compound  case  theory  remark  result
clean (100) surface of TiN  reaction Ru(EtCp)2 → C14H17Ru* + H* (by C-H scission, on the surface's metal atoms; Ru(EtCp)2 = bis(ethylcyclopentadienyl)ruthenium) at a full inhibitor layer of bis(dimethylamino)dimethylsilane (bound by SiMe2(NMe2)2 → SiC4H12N* + C2H6N*; 1.1 per nm²), lateral cell area: 1.78 nm²  rev-vdW-DF2//r2SCAN+rVV10  not checked against measurements; other bonds change too  reaction energy (from the separated reactants to the adsorbed products) 0.77 eV
surface reaction TiBr<sub>2</sub>* → TiBr* + Br* on the Al-terminated γ-TiAl(110) surface  -  r2SCAN+rVV10//rev-vdW-DF2  the same calculation in rev-vdW-DF2 missed its lab check; the energy of spin polarization is rev-vdW-DF2's; the slab's lower magnetic state isn't used  activation barrier from the adsorbed reactant 0.96 eV
gas-phase reaction SiH3Me → SiHMe + H2  -  ωB97M(2)//PBE0-D3(BJ)  -  reaction enthalpy at 298 K 238.6 kJ/mol
Chevrel-phase Mo<sub>3</sub>Se<sub>4</sub>  after r2SCAN structural relaxation  r2SCAN + Boltzmann transport with a constant mean free path  this method missed its lab check; the bands' parts of the mean Hall coefficient nearly cancel, so unequal scattering could change even its sign  ordinary weak-field Hall coefficient at 295 K (negative if electron-like) (field along a) 9.74 ×10⁻¹⁰ m³/C; ordinary weak-field Hall coefficient at 295 K (negative if electron-like) (field along c) 20.2 ×10⁻¹⁰ m³/C; ordinary weak-field Hall coefficient at 295 K (negative if electron-like) (averaged over directions) 13.2 ×10⁻¹⁰ m³/C